Calculated properties

C12H12S4 (P21/c), under 2 GPa
functional: r2SCAN+D3(BJ)
lowest ω_opt(Γ) (< 0 if imaginary): 27.10 cm⁻¹

Ti4AuTl3 (P4/mmm)
functional: SevenNet-l3i5 (machine-learned potential)
remark: doubtful: it relaxed to a cell whose proportions differ from the given one's by over 8%
lowest ω_opt(Γ) (< 0 if imaginary): 30.02 cm⁻¹

ZnCu2Ag (P4/mmm)
functional: HSE12s
lowest ω_opt(Γ) (< 0 if imaginary): 113.2 cm⁻¹

FeIr3Ga4 (Im-3m)
functional: PET-OMat-S (machine-learned potential)
lowest ω_opt(Γ) (< 0 if imaginary): 92.92 cm⁻¹

C9H6FeO8 (P-1)
functional: HSE06+D3(BJ)
lowest ω_opt(Γ) (< 0 if imaginary): 35.54 cm⁻¹

In8Ga2AsPSb8 (C222)
functional: MACE-MPA-0 (machine-learned potential)
lowest ω_opt(Γ) (< 0 if imaginary): 37.89 cm⁻¹

AuSbAs (P213)
functional: PET-OMAD-S (machine-learned potential)
lowest ω_opt(Γ) (< 0 if imaginary): 50.49 cm⁻¹

BaSr2MgP2O (I4mm)
functional: MACE-MPA-0 (machine-learned potential)
lowest ω_opt(Γ) (< 0 if imaginary): -144.7 cm⁻¹

ZrPo (P63/mmc), [1-100] axis strained uniaxially by +1.5%
functional: DFT-PBEsol
lowest ω_opt(Γ) (< 0 if imaginary): 92.58 cm⁻¹

LaCoAl6 (P4/mmm)
functional: DFT-PBEsol
lowest ω_opt(Γ) (< 0 if imaginary): 86.53 cm⁻¹

Bi2Sb2Se3Te3 (Imm2)
functional: PET-OMat-S (machine-learned potential)
lowest ω_opt(Γ) (< 0 if imaginary): -39.29 cm⁻¹

C8H4N2Se2 (P21/c), at 0.5 GPa
functional: rVV10
lowest ω_opt(Γ) (< 0 if imaginary): 35.55 cm⁻¹

B4NP2As (Pm)
functional: PET-OMAD-S (machine-learned potential)
lowest ω_opt(Γ) (< 0 if imaginary): 176.6 cm⁻¹

Pt2Cu4Al (R3m)
functional: EAM (force field)
lowest ω_opt(Γ) (< 0 if imaginary): 34.58 cm⁻¹

Fe2In3 (P-3m1)
functional: MACE-MPA-0 (machine-learned potential)
lowest ω_opt(Γ) (< 0 if imaginary): 76.23 cm⁻¹

Y3Sc3Ta2O14 (C2)
functional: MACE-MPA-0 (machine-learned potential)
lowest ω_opt(Γ) (< 0 if imaginary): -91.15 cm⁻¹

BaPdO3 (P63/mmc)
functional: vdW-DF3-opt2
lowest ω_opt(Γ) (< 0 if imaginary): -49.89 cm⁻¹

ordered AlSb0.25As0.75 (Amm2)
functional: MACE-MPA-0 (machine-learned potential)
lowest ω_opt(Γ) (< 0 if imaginary): 61.17 cm⁻¹

CuZrN2 (P3m1)
functional: PET-MAD-S 1.6 (machine-learned potential)
lowest ω_opt(Γ) (< 0 if imaginary): 110.8 cm⁻¹

ScMnF5 (C2/c)
functional: DFT-r2SCAN
lowest ω_opt(Γ) (< 0 if imaginary): 11.71 cm⁻¹

Pt3Ir2Al (Cmmm)
functional: DFT-r2SCAN
lowest ω_opt(Γ) (< 0 if imaginary): 31.41 cm⁻¹

Cu8Ga (I4/mmm)
functional: SevenNet-0 (machine-learned potential)
lowest ω_opt(Γ) (< 0 if imaginary): 111.5 cm⁻¹

Ta2Pb (I4/mmm)
functional: DFT-HSE06
lowest ω_opt(Γ) (< 0 if imaginary): 122.9 cm⁻¹

NbCo2Al (P4/mmm)
functional: PET-OMat-S (machine-learned potential)
lowest ω_opt(Γ) (< 0 if imaginary): 160.9 cm⁻¹